DFT results

| crystal | case | theory | remark | result |
|---|---|---|---|---|
| a free-standing (010) film of 6 cation layers cut from monoclinic (P21/c) Hf0.5Zr0.5O2 | Hf and Zr in alternate planes, with 1 × (O replaced by NH) on each face per 27 Å² cell | r2SCAN+rVV10 | not checked against measurements; sensitive to the arrangement of H; the k-mesh can miss a band edge | E_vac − E_VBM averaged over both surfaces 6.45 eV; electron affinity χ (two-surface average) 2.98 eV; computed energy gap (counting any surface states) 3.47 eV |
| a free-standing (111) film of 5 cation layers cut from monoclinic (P21/c) HfO2 | with 2 × (O replaced by NH) on each face per 49 Å² cell | one-shot HSE06 on r2SCAN+rVV10 orbitals and geometries | this method missed its lab check; sensitive to the arrangement of H; the k-mesh can miss a band edge | ionisation potential from the bulk valence band maximum averaged over the two faces 7.07 eV |